Simulation summary

1. Mn8Ir in I4/mmm, #139: r2SCAN meta-GGA (remark: not the ground state; doubtful: the reference from which the result counts may be unsound) E_form 0.4 eV per atom